Simulation summary

## Ru$_2$CuAl$_3$, slab model of the (010) surface, approx. thickness: 12 Å, orientation: {110} (parent cubic basis), substitution: Ir for outermost Ru
HISS results
work function: 4.77 eV

## tetragonal Sr$_3$CaZn$_2$ in P4/mmm, (110) slab, 5.5 Å thick layer
HSE12s results
remark: doubtful
density of states within about 0.2 eV of the Fermi level: 0.791 states/eV per atom

## RuFeIr$_3$, slab model of the (001) surface, ~10 Å thick, indexed on the ordered crystal's axes, outermost Ir replaced by Co
PBEsol results
density of states within about 0.2 eV of the Fermi level: 1.423 states/eV per atom
spin polarisation near the Fermi level: -3.50 %
largest spin moment on one atom: 1.875 μB

## tetragonal MoCo$_3$ in I4/mmm, neutral Mo vacancy defect, 32-atom host supercell, Mo-rich regime
r²SCAN results
formation energy: 1.94 eV